Calculated properties

We ran HSE12s on Sr2Ti2O5 [P4/mmm, No. 123] and found that its atomic volume is 12.8 Å^3/atom. When BaSr2Li4 [Immm, No. 71] is calculated with LDA, the calculated bandgap energy is 0.00 eV. When Al6BSb7 [R3m] is calculated with r2SCAN, the atomic volume is 28.0 Å^3/atom. We ran LDA on Cd2HfZrN4 [Cmmm, No. 65] (remark: doubtful: it includes the strain energy of another functional's geometry) and found that its energy relative to the ordered P2/m structure is 190.5 meV/atom. We ran r²SCAN+D3(BJ) on MoSeTe [P-3m1, No. 164] and found that its total energy with respect to the P1 structure is -47.88 meV/atom. When AgMg5 [I4/mcm, No. 140] (using the AgIn5 cell parameters) is calculated with PBEsol, the density of states N(E) averaged over approximately EF ± 0.4 eV is 0.412 states/eV per atom. We ran SCAN on Ta3NbW2C3 [P3m1, No. 156] and found that its calculated bandgap energy is 0.00 eV. We ran PET-OMat-S (machine-learned potential) on W4CoP [P4/mcc, No. 124] (remark: without LO-TO splitting) and found that its highest optical phonon frequency at Γ is 401 cm^-1. We ran LDA on CoRhAu [P4/nmm, No. 129] (remark: doubtful: it includes the strain energy of another functional's geometry) and found that its ΔEf is 0.15 eV atom⁻¹. We ran r²SCAN+rVV10 on Ag4Fe2Sn2Se7S [Pm, No. 6] (under 4 GPa pressure) and found that its maximum spin magnetic moment on a single atom is 3.316 μB. When cubic PdS2 (under 4 GPa pressure) is calculated with r2SCAN, the density of states N(E) averaged over approximately EF ± 0.4 eV is 0.537 states/eV per atom. When Ta3MoN2 [P3m1, No. 156] is calculated with r²SCAN+rVV10, the ΔEf is -0.76 eV atom⁻¹.